HfTiMoCu (space group P4mm)
functional: DFT (PBEsol)
Debye temperature (elastic): 302.6 K

AlIn₄N₅ (space group No. 44), ε_[010] = +2.4%, uniaxial
functional: SevenNet-l3i5 (machine-learned potential)
remark: without LO-TO splitting
top zone-centre optical mode: 649 cm⁻¹

Se₅Sn₄ (space group No. 87), constrained to the Sn₄S₅ lattice
functional: MACE-MPA-0 (machine-learned potential)
lowest optical-branch frequency at the BZ center (negative for an imaginary mode): 35.49 cm⁻¹

Au₂GeSc₂Sn (space group No. 115)
functional: r2SCAN meta-GGA
basal-plane (⊥ c) lattice thermal conductivity at T = 300 K: 9.757 W m-1 K-1
c-axis phonon thermal conductivity κph at T = 300 K: 9.234 W m-1 K-1

Hg₄Mg₂SSe₄Te (space group No. 12)
functional: r2SCAN meta-GGA
volume: 23 Å³/atom

FeBe3 (space group P4/mmm)
functional: rVV10
remark: not the ground state
ΔHf: -0.2 eV atom⁻¹

LiRbS₂Zn (space group No. 15)
functional: HSE06+BSE
n(589 nm) with excitonic effects: 2.299

2H-gold
functional: DFT (PBEsol)
intrinsic resistivity at 300 K: 3 μΩ-cm
observed: Au (fcc, Fm-3m): resistivity 2.35 μΩ cm (293 K)

Mg3CdSe4 (space group Cm)
functional: PET-OMAD-S (machine-learned potential)
shear modulus (VRH average): 12.01 GPa
Young's modulus (Voigt–Reuss–Hill average): 33.16 GPa
Γ-point frequency of the computational cell's topmost phonon branch: 298.3 cm⁻¹
ΔE_mix vs. P63mc CdSe and P63mc MgSe: 2.863 meV atom⁻¹
polycrystalline Poisson's ratio ν (Hill average): 0.380
longitudinal sound speed in the polycrystalline material: 3.988 km/s

Mg₂SSeTeZn (space group No. 5)
functional: r2SCAN meta-GGA
volume: 26 Å³/atom

BCu₂GaTe₄ (space group No. 82), ε_[100] = -1%, uniaxial
functional: B3PW91
calculated Eg: 1.9 eV

AsCdPSi (space group No. 24), constrained to the ZnSiAsP lattice
functional: HSE06 hybrid DFT
calculated minimum vertical band gap: 2.021 eV